{"formula": "MoSiO5", "sg": "P21", "xc": "r2SCAN+rVV10", "theoretical E_g [eV]": 2.61}
{"formula": "GaFe2Rb3O6", "sg": "P21", "xc": "HSE06", "theoretical E_g [eV]": 4.51}
{"formula": "V3Se5", "sg": "P-1", "xc": "r2SCAN+rVV10", "theoretical E_g [eV]": 0.06}
{"formula": "Y2Ca2O5", "sg": "P-1", "xc": "r2SCAN", "theoretical E_g [eV]": 4.50}
{"formula": "ScLiTe2", "sg": "P-3m1", "xc": "HSE06", "theoretical E_g [eV]": 1.18}
{"formula": "VLi2N2", "sg": "P42/nmc", "xc": "r2SCAN", "theoretical E_g [eV]": 0.00}
{"formula": "Nb4B", "sg": "Pmc21", "xc": "r2SCAN", "theoretical E_g [eV]": 0.00}
{"formula": "InBrF2", "sg": "Cmcm", "xc": "HSE06", "theoretical E_g [eV]": 2.58}
{"formula": "WSc3N5", "sg": "R-3m", "xc": "r2SCAN", "theoretical E_g [eV]": 1.28}
{"formula": "WZrNiN4", "sg": "P1", "xc": "r2SCAN", "theoretical E_g [eV]": 0.80}
{"formula": "MnPd4B", "sg": "Cmmm", "xc": "r2SCAN", "theoretical E_g [eV]": 0.00}
{"formula": "Al5Ni3Be4O16", "sg": "P1", "xc": "HSE06", "theoretical E_g [eV]": 2.17}
{"formula": "CdCuAgSiSe4", "sg": "I-4", "xc": "HSE06", "theoretical E_g [eV]": 1.38}
{"formula": "Si3As4", "sg": "P-43m", "xc": "r2SCAN+rVV10", "theoretical E_g [eV]": 0.61}
{"formula": "MgMo3Co4Ge4", "sg": "I-42m", "xc": "r2SCAN+rVV10", "theoretical E_g [eV]": 0.28}
{"formula": "NdVAsO", "sg": "P4/nmm", "xc": "HSE06", "remark": "4f levels left out", "theoretical E_g [eV]": 0.00}
{"formula": "GaMn22B6", "sg": "Fm-3m", "xc": "r2SCAN", "theoretical E_g [eV]": 0.00}
{"formula": "NiMgLaN2", "sg": "Pmmn", "xc": "r2SCAN", "theoretical E_g [eV]": 0.00}
{"formula": "NbCu2O4F", "sg": "C2", "xc": "r2SCAN", "theoretical E_g [eV]": 0.50}
{"formula": "cubic double perovskite BiBa2SbO6", "xc": "HSE06", "theoretical E_g [eV]": 2.72}
{"formula": "In3Sc3N2O2F20", "sg": "P-1", "case": "start: r²SCAN", "xc": "GW (G₀W₀@r2SCAN)", "theoretical E_g [eV]": 6.96}
{"formula": "In3N", "sg": "Cmc21", "xc": "r2SCAN", "theoretical E_g [eV]": 0.00}
{"formula": "La2Zn3P4", "sg": "P-3m1", "xc": "r2SCAN+rVV10", "theoretical E_g [eV]": 0.00}
{"formula": "TeO2 (tellurium dioxide)", "sg": "Pnma", "xc": "r2SCAN+rVV10", "theoretical E_g [eV]": 3.38, "measured": "TeO2 (amorphous): optical gap = 3.79 eV (UV optical absorption)"}